Computed values

When CdHg4S4Se in R3m is calculated with EV93, the calculated smallest direct gap is 0.189 eV. We ran r²SCAN+rVV10 on NbSi in Fm-3m and found that its calculated band gap is 0.00 eV. When YNiAg in Cmcm is calculated with DFT (PBEsol), the calculated band gap is 0.00 eV. When Mn3PtC in P-4m2 (on the lattice of Mn3PtN) is calculated with r2SCAN meta-GGA, the net magnetic moment is 0.00 μB/atom. We ran r2SCAN meta-GGA on AuCaF5 in P-1 (-0.5% biaxial strain in the (001) plane) and found that its energy relative to the unstrained cell is 0.170 meV/atom and its mean in-plane stress, positive in tension is -0.321 GPa. We ran r2SCAN meta-GGA on Ag5Cu in P4/mmm and found that its density of states within about 0.2 eV of the Fermi level is 0.271 states/eV per atom. We ran OFR2 on MoPt2 in Immm (+0.8% biaxial strain in the (100) plane) and found that its calculated band gap is 0.00 eV. When Cl3I3In2KY in P1 is calculated with DFT-LDA (remark: doubtful: it relaxed to a cell whose proportions differ from the given one's by over 8%), the formation energy is -1.54 eV/atom.